Calculated properties

| Formula | Symmetry | System | Theory | Remark | Result |
|---|---|---|---|---|---|
| carbon interfacial diffusion at the coincidence-lattice interface of Mo(110) against Si3N4(0001) in its β phase | - | 15:2 coincidence cell, rotation angle 19.5°, Si3N4 strained by 3.6% and 1.5% | r²SCAN | this method missed its lab check; an idealized interface; some host atoms leave their sites in the lowest form | energy of the interstitial C above the most stable state of C there 0.00 eV |
| clean (110)-oriented InP surface | - | C atom (in C2H6N; bonded to 3 H and N; one of 2 alike) of the adsorbed product of the step Hf(NMe2)4 → Hf(NMe2)3* + NMe2*, surface concentration Γ = 0.68 nm⁻² | PBEsol ΔSCF on r²SCAN+rVV10 geometries | not checked against measurements; the product may have lower forms | core-level C 1s binding-energy shift (relative to C bonded to 3 H and N in gaseous Hf(NMe2)4, a mean over 8 such atoms) -1.30 eV |
| Co | P63/mmc | free-standing 1.19 nm thick (0001) film, 6 atomic layers, with 9.6 H atoms/nm² adsorbed in an ordered layer on the top face | r²SCAN on rescaled PBEsol geometries | this method missed its lab check on elements' work functions | work function (mean of the top and bottom faces) 4.92 eV |
| Ge/Ce co-substituted Pca2₁ Hf0.5Zr0.5O2 (Ge on 3.12% of cation sites, Ce on 3.12% of cation sites) | - | relaxed lattice parameters and positions (zero stress), one Hf15Zr15GeCeO64 SQS, no configurational averaging | r²SCAN+rVV10 | - | mean Born effective charge of Ge 4.43 e; mean Born effective charge of Hf 5.26 e; mean Born effective charge of Zr 5.33 e; mean Born effective charge of Ce 5.50 e; mean Born effective charge of O -2.64 e |